Q: What does r2SCAN meta-GGA give for the scandium platinum germanide Sc2PtGe2 (space group P4/mbm)?
A: The electron occupation of the 3d subshell per scandium atom is 1.9, the scandium 3d band centre (filled states only, Fermi level at zero) is -2.09 eV, the electron occupation of the 5d subshell per platinum atom is 8.9, the platinum 5d band centre (filled states only, Fermi level at zero) is -4.11 eV, the electron occupation of the 4s subshell per germanium atom is 1.4 and the germanium 4s band centre (filled states only, Fermi level at zero) is -9.65 eV.

Q: What does r2SCAN meta-GGA give for the manganese gallium nitride Mn6Ga2N (space group P4/mmm)?
A: The electron occupation of the 2p subshell per nitrogen atom is 4.4 and the nitrogen 2p band centre (filled states only, Fermi level at zero) is -6.15 eV.

Task: estimate the r2SCAN+rVV10 result for Ag3SiSe4 (space group I-42m).
Answer: electron occupation of the 4d subshell per silver atom 9.8, silver 4d band centre (filled states only, Fermi level at zero) -3.56 eV, electron occupation of the 3p subshell per silicon atom 2.3, electron occupation of the 4p subshell per selenium atom 4.7 and selenium 4p band centre (filled states only, Fermi level at zero) -2.95 eV

Q: What does r2SCAN+rVV10 give for C10H6Te2 (space group P-1)?
A: The electron occupation of the 5p subshell per tellurium atom is 3.7 and the normalized first moment of the occupied Te 5p projected density of states about the VBM is -2.72 eV.

Task: estimate the r2SCAN meta-GGA result for D024 ZrPt3.
Answer: electron occupation of the 4d subshell per zirconium atom 2.9, zirconium 4d band centre (filled states only, Fermi level at zero) -3.95 eV, electron occupation of the 5d subshell per platinum atom 9.0 and platinum 5d band centre (filled states only, Fermi level at zero) -3.86 eV

Q: What does r2SCAN meta-GGA give for the lithium manganese zirconium sulfide Li2MnZrS4 (space group P2/m)?
A: The electron occupation of the 3d subshell per manganese atom is 5.3, the normalized first moment of the occupied Mn 3d projected density of states about the VBM is -2.84 eV, the electron occupation of the 4d subshell per zirconium atom is 2.6, the electron occupation of the 3p subshell per sulfur atom is 5.0 and the normalized first moment of the occupied S 3p projected density of states about the VBM is -3.24 eV.

Q: What does r2SCAN meta-GGA give for BaSn(AsO4)2 (space group P-3)?
A: The electron occupation of the 4s subshell per arsenic atom is 0.5, the normalized first moment of the occupied As 4s projected density of states about the VBM is -8.31 eV, the electron occupation of the 4p subshell per arsenic atom is 1.2, the normalized first moment of the occupied As 4p projected density of states about the VBM is -4.44 eV, the electron occupation of the 2p subshell per oxygen atom is 5.0 and the normalized first moment of the occupied O 2p projected density of states about the VBM is -2.18 eV.

Q: What does r2SCAN meta-GGA give for silicon clathrate V?
A: The electron occupation of the 3p subshell per silicon atom is 2.8 and the normalized first moment of the occupied Si 3p projected density of states about the VBM is -2.70 eV.

Task: estimate the r2SCAN+rVV10 result for C10H24ClGaN2O2 (space group P-1).
Answer: electron occupation of the 2p subshell per nitrogen atom 3.1, normalized first moment of the occupied N 2p projected density of states about the VBM -4.60 eV, electron occupation of the 1s subshell per hydrogen atom 0.7, normalized first moment of the occupied H 1s projected density of states about the VBM -4.98 eV, electron occupation of the 4s subshell per gallium atom 0.7 and normalized first moment of the occupied Ga 4s projected density of states about the VBM -6.40 eV

Task: estimate the r2SCAN+rVV10 result for La3CTe (space group P21/m).
Answer: electron occupation of the 5d subshell per lanthanum atom 2.0, electron occupation of the 4f subshell per lanthanum atom 0.2, lanthanum 4f band centre (filled states only, Fermi level at zero) -1.68 eV, electron occupation of the 2p subshell per carbon atom 3.1, carbon 2p band centre (filled states only, Fermi level at zero) -1.66 eV and electron occupation of the 5s subshell per tellurium atom 1.6

Task: estimate the r2SCAN meta-GGA result for Ca2Ni4GeSi (space group P-3m1).
Answer: electron occupation of the 3p subshell per silicon atom 3.5 and silicon 3p band centre (filled states only, Fermi level at zero) -3.51 eV

Q: What does r2SCAN meta-GGA give for intermetallic ScZrNi2Al4 (space group Amm2)?
A: The electron occupation of the 3p subshell per aluminum atom is 2.4 and the aluminum 3p band centre (filled states only, Fermi level at zero) is -3.19 eV.

Q: What does r2SCAN meta-GGA give for the lithium cobalt selenide LiCo5Se8 (space group F-43m)?
A: The electron occupation of the 3d subshell per cobalt atom is 7.7, the cobalt 3d band centre (filled states only, Fermi level at zero) is -1.77 eV, the electron occupation of the 4p subshell per selenium atom is 4.5 and the selenium 4p band centre (filled states only, Fermi level at zero) is -3.47 eV.

Q: What does r2SCAN meta-GGA give for the barium yttrium fluoride Ba13Y6F43 (space group R3)?
A: The electron occupation of the 5p subshell per barium atom is 5.9, the barium 5p band centre (filled states only, Fermi level at zero) is -15.91 eV, the electron occupation of the 4d subshell per yttrium atom is 0.9, the yttrium 4d band centre (filled states only, Fermi level at zero) is -9.63 eV, the electron occupation of the 2p subshell per fluorine atom is 5.6 and the fluorine 2p band centre (filled states only, Fermi level at zero) is -8.76 eV.

Q: What does r2SCAN meta-GGA give for intermetallic BaPdGa (space group Pbcm)?
A: The electron occupation of the 5p subshell per barium atom is 5.9, the barium 5p band centre (filled states only, Fermi level at zero) is -14.15 eV, the electron occupation of the 4d subshell per palladium atom is 9.4, the palladium 4d band centre (filled states only, Fermi level at zero) is -3.27 eV, the electron occupation of the 4s subshell per gallium atom is 1.4 and the gallium 4s band centre (filled states only, Fermi level at zero) is -6.27 eV.

Q: What does r2SCAN meta-GGA give for the hafnium rhodium arsenide HfRh7As2 (space group I4/mmm)?
A: The electron occupation of the 5d subshell per hafnium atom is 2.8, the hafnium 5d band centre (filled states only, Fermi level at zero) is -2.78 eV, the electron occupation of the 4d subshell per rhodium atom is 8.3, the rhodium 4d band centre (filled states only, Fermi level at zero) is -2.56 eV, the electron occupation of the 4s subshell per arsenic atom is 1.5 and the arsenic 4s band centre (filled states only, Fermi level at zero) is -12.70 eV.

Task: estimate the r2SCAN meta-GGA result for intermetallic SrMg2Ag2Sn2 (space group R-3m).
Answer: electron occupation of the 4d subshell per silver atom 9.8, silver 4d band centre (filled states only, Fermi level at zero) -5.36 eV, electron occupation of the 5s subshell per tin atom 1.7, tin 5s band centre (filled states only, Fermi level at zero) -7.54 eV, electron occupation of the 5p subshell per tin atom 4.0 and tin 5p band centre (filled states only, Fermi level at zero) -2.31 eV

Q: What does r2SCAN meta-GGA give for the gold tin sulfide AuSn2S (space group R-3m)?
A: The electron occupation of the 3p subshell per sulfur atom is 4.5 and the sulfur 3p band centre (filled states only, Fermi level at zero) is -3.97 eV.

Q: What does r2SCAN meta-GGA give for HfZr2IrCu2Al3 (space group Amm2)?
A: The electron occupation of the 3d subshell per copper atom is 9.6, the copper 3d band centre (filled states only, Fermi level at zero) is -3.49 eV, the electron occupation of the 3p subshell per aluminum atom is 2.5 and the aluminum 3p band centre (filled states only, Fermi level at zero) is -2.98 eV.

Task: estimate the r2SCAN+rVV10 result for RbBiSeS (space group R3m).
Answer: electron occupation of the 4p subshell per rubidium atom 6.0, normalized first moment of the occupied Rb 4p projected density of states about the VBM -10.44 eV, electron occupation of the 6s subshell per bismuth atom 2.0, normalized first moment of the occupied Bi 6s projected density of states about the VBM -9.54 eV, electron occupation of the 6p subshell per bismuth atom 2.2 and electron occupation of the 4p subshell per selenium atom 4.8

Q: What does r2SCAN meta-GGA give for the zirconium ruthenium antimonide Zr5RuSb2 (space group I4/mcm)?
A: The electron occupation of the 5p subshell per antimony atom is 3.7 and the antimony 5p band centre (filled states only, Fermi level at zero) is -3.67 eV.

Task: estimate the r2SCAN meta-GGA result for intermetallic Sc8Zn2In (space group C2/m).
Answer: electron occupation of the 5p subshell per indium atom 3.0 and indium 5p band centre (filled states only, Fermi level at zero) -1.85 eV

Task: estimate the r2SCAN+rVV10 result for C21H12Cl2N2O3 (space group P-1).
Answer: electron occupation of the 2p subshell per nitrogen atom 3.1, normalized first moment of the occupied N 2p projected density of states about the VBM -4.85 eV, electron occupation of the 3p subshell per chlorine atom 5.1 and normalized first moment of the occupied Cl 3p projected density of states about the VBM -3.20 eV

Task: estimate the r2SCAN meta-GGA result for intermetallic Ta4Nb3Co6 (space group R-3m).
Answer: electron occupation of the 5d subshell per tantalum atom 4.1, tantalum 5d band centre (filled states only, Fermi level at zero) -2.45 eV, electron occupation of the 4d subshell per niobium atom 4.4, niobium 4d band centre (filled states only, Fermi level at zero) -2.36 eV, electron occupation of the 3d subshell per cobalt atom 7.8 and cobalt 3d band centre (filled states only, Fermi level at zero) -2.30 eV